Simulation summary

Q: What does r2SCAN+D4 give for AuSbS2 (space group Pm)?
A: The E_f is -0.08 eV per atom.

Q: What does SCAN+rVV10 give for SnSe2O6 (space group P2_1/c)?
A: The E_f is -1.23 eV per atom.

Task: estimate the r2SCAN result for TiPH (space group F-43m).
Answer: E_f -0.21 eV per atom

Q: What does LDA give for Heusler TaNi2Ga?
A: The E_f is -0.39 eV per atom.